DFT results

| Formula | Method | Remark | Result |
|---|---|---|---|
| β-Al0.75Ga1.25O3/β-Ga2O3 on β-Al0.75Ga1.25O3(001) | a dielectric-dependent hybrid + SOC | this method failed a lab check: barrier for holes | hole barrier from the first layer into the second -0.0394 eV |
| SrHfO3/KTa0.25Nb0.75O3 heterostructure on a (001) PbHfO3 substrate | a dielectric-dependent hybrid + SOC | - | hole barrier from the first layer into the second -0.748 eV; calculated first layer's gap 6.43 eV; calculated second layer's gap 2.79 eV |
| PbSn0.75Ti0.25O3/BaHf0.5Ti0.5O3 heterostructure on a (001) BaHf0.5Ti0.5O3 substrate | a dielectric-dependent hybrid + SOC | - | hole barrier from the first layer into the second 0.673 eV; calculated first layer's gap 3.42 eV; calculated second layer's gap 4.22 eV |
| In0.1875Al0.25Ga0.5625N/AlGaN (Al content 31.25%) heterostructure on a (0001) GaN substrate | HSE06 + SOC | this method failed a lab check: barrier for holes | hole barrier from the first layer into the second 0.171 eV |
| Cd0.125Mg0.875S0.625Se0.375/InAsP (P content 43.75%) heterostructure on a (110) InP substrate | HSE06 + SOC | - | hole barrier from the first layer into the second -1.76 eV; calculated first layer's gap 3.33 eV; calculated second layer's gap 0.791 eV |
| SrTi0.25Ge0.75O3/KTaO3 heterostructure on a (001) AgNbO3 substrate | a dielectric-dependent hybrid + SOC | - | hole barrier from the first layer into the second 0.393 eV; calculated first layer's gap 4.04 eV; calculated second layer's gap 3.83 eV |
| K0.5Na0.5TaO3/Ba0.5Ca0.5TiO3 heterostructure on a (001) Ba0.5Ca0.5TiO3 substrate | a dielectric-dependent hybrid + SOC | - | hole barrier from the first layer into the second -0.422 eV; calculated first layer's gap 4.01 eV; calculated second layer's gap 3.39 eV |
| KTa0.5Nb0.5O3/KNbO3 on KTa0.5Nb0.5O3(001) | a dielectric-dependent hybrid + SOC | - | hole barrier from the first layer into the second -0.0900 eV; calculated first layer's gap 3.29 eV; calculated second layer's gap 2.90 eV |